| Crystal | Theory | Remark | Adsorption energy relative to the free atom (negative = bound) [eV] |
|---|---|---|---|
| single adsorbed titanium atom on (111)-oriented silver strained 1.5% in biaxial tension | RPBE | the same calculation in r2SCAN+rVV10 missed its lab check on metal adatoms | -2.163 |
| a single Os adatom on Au(111) | RPBE | the same calculation in r2SCAN+rVV10 missed its lab check on metal adatoms | -2.820 |
| isolated Pt adatom on Mo(110) under 3% biaxial compressive strain | RPBE | the same calculation in r2SCAN+rVV10 missed its lab check on metal adatoms | -5.670 |
| single sulfur atom on the (111) face of iridium | DFT-PBEsol | not checked against measurements | -5.836 |
| single F adatom on clean TaC(100) | r2SCAN+rVV10 | not checked against measurements | -5.452 |
| Ga on 1L 1T-SnS2 (one adsorbed atom) | HSE06+D3(BJ)//r2SCAN+rVV10 | the same calculation in r2SCAN+rVV10 missed its lab check on metal adatoms; the program warned about an electronic state; may depend on the cell and k-mesh | -2.299 |
| single hydrogen atom on the (100) face of aluminum | r2SCAN+rVV10 | not checked against measurements | -2.295 |
| B on 1L 1T-HfS2 (one adsorbed atom) | rev-vdW-DF2 | not checked against measurements | -3.442 |